First-principles data

We ran PET-OMAD-S+D3(BJ) (machine-learned potential) on the point defect I_Se (site 1 of 2) in trigonal S2 Se4 Sn3 in P-3m1 (1 out of 16) (remark: doubtful: it relaxed to a cell whose proportions differ from the given one's by over 8%) and found that its energy of substitution is -0.60 eV.
We ran SevenNet-l3i5 (machine-learned potential) on orthorhombic ordered Sn0.5Si0.5O2(010) in Cmmm (film thickness 6.5 Å) and found that its surface energy is 0.95 J m⁻².
We ran PBE+D3(BJ) on a 2D sheet of 3R-MoS2 (2 ML) and found that its cleaving energy is 0.55 J m⁻².
When orthorhombic Si2 Sn1(010) in Imm2 (slab thickness 12.4 Å, H-passivated) is calculated with HSE06@PBE, the E_vac − E_CBM is 3.59 eV.
When monoclinic Nb1 O4 Y1(001) in P2/c (film thickness 10.6 Å) is calculated with DFT-PBE, the E_vac − E_CBM is 3.69 eV.
We ran revPBE on the (100) surface of LaScTe in P4/nmm (11.1 Å film) (remark: doubtful: it includes the strain energy of another functional's geometry) and found that its surface energy is 0.71 J m⁻².
We ran DFT-PBEsol on the (110) surface of zinc-blende GaN in F-43m (8.0 Å film) and found that its E_vac − E_CBM is 4.23 eV. Experiment gives GaN (P63mc) an electron affinity of 4.1 eV (n-type).
We ran DFT-r2SCAN on a neutral Al vacancy (site 5 of 6) in TiTa2NbAl12 in Pmmm (32-atom cell) and found that its near-Fermi-level density of states (DOS, window half-width ≈ 0.4 eV) is 0.349 states/eV per atom.
When orthorhombic ordered NbAs0.5P0.5(010) in Imm2 (film thickness 3.4 Å) is calculated with DFT-PBEsol, the VBM depth below vacuum is 4.92 eV.
When GaSbP6 in R3m is calculated with DFT-PBEsol, the bulk modulus B is 54 GPa.
When a film with its surfaces parallel to the (11-20) planes of As2 Mg1 Si1 (thickness t ≈ 10 Å (ordered-cell indices), Sb substitution at the outermost As sites) is calculated with DFT-HSE06, the calculated Eg^dir is 0.833 eV.
We ran DFT (LDA) on Ga substituting for Ti in cubic SrTiO3 in Pm-3m (1 in 8) and found that its calculated widest DOS gap near the Fermi level EF is 1.939 eV and its calculated HOMO-LUMO gap is 0.000 eV. Experimentally, undoped SrTiO3 (cubic perovskite, Pm-3m) has a band gap of 3.2 eV.
We ran DFT-PBEsol on the point defect Pd_Au in A15 Zr3Au (1 out of 8) and found that its energy of substitution is 0.33 eV.
We ran PBEsol0 on monoclinic Ba3 O12 Sr1 Zr4 in Pm (remark: doubtful: it includes the strain energy of another functional's geometry) and found that its enthalpy of mixing ΔH_mix from the Pnma end members SrZrO3 and BaZrO3 is 8.308 meV per atom.
We ran PW91 on hexagonal As1 Ni6 P2 in P-6 and found that its formation enthalpy is -0.42 eV atom⁻¹.
When a 2D sheet of ordered GaSe0.5S0.5 is calculated with MS2, the calculated band gap is 2.66 eV.